{"compound": "OH-terminated anatase TiO2(001) (4.7 terminal OH nm⁻²)", "system": "Ti atom (in C4H13N2OTi; bonded to O and 2 N, and to O of the surface) of the adsorbed product of the step O-Ti(NMe2)3* + OH → O-Ti(NMe2)2(OH)* + NMe2 (earlier: Ti(NMe2)4 binds at O-H and loses NMe2 as HNMe2), at a coverage of 0.78/nm²", "method": "PBEsol ΔSCF on r²SCAN+rVV10 geometries", "remark": "its lab check passed, but had no case like this; the real surface's full reconstruction is left out; its calibration, in a metal, may not carry over; the product may have lower forms; less sure for a transition metal in a compound", "Ti 2p3/2 binding energy (referenced to the vacuum level of the adsorbate-free surface, calibrated to one measured line) [eV]": 461.17}